Simulation summary

* AuAg [R-3m], Zn substituting for Au, 12.5% Zn: DFT (PBE) density of states within about 0.4 eV of the Fermi level 0.302 states/eV per atom